DFT results

Pb₂OF₂ (No. 137) was studied in a calculation of effective masses (r2SCAN on HSE06's structure, without spin-orbit coupling), where its separation ΔE between the top valence band and the next lower band at the hole band edge equals 0.00 eV. Li2GaGeO3N (Ama2) was studied in a calculation of effective masses (r2SCAN on HSE06's structure, without spin-orbit coupling), where its separation ΔE between the top valence band and the next lower band at the hole band edge equals 0.57 eV. Within a calculation of effective masses (r2SCAN on HSE06's structure, without spin-orbit coupling), LiAg2PO4 (Pmn21) is found to have a separation ΔE between the top valence band and the next lower band at the hole band edge of 0.05 eV. Within a calculation of effective masses (r2SCAN on HSE06's structure, without spin-orbit coupling), Zn₂BeSe₂Br₂ (No. 115) is found to have a separation ΔE between the top valence band and the next lower band at the hole band edge of 0.00 eV. Within a calculation of effective masses (r2SCAN on HSE06's structure, without spin-orbit coupling), LiMg₂GeO₃N (No. 31) is found to have a separation ΔE between the top valence band and the next lower band at the hole band edge of 0.00 eV. Within a calculation of effective masses (r2SCAN on HSE06's structure, without spin-orbit coupling), Li2AgPO4 (Pmn21) is found to have a separation ΔE between the top valence band and the next lower band at the hole band edge of 0.00 eV.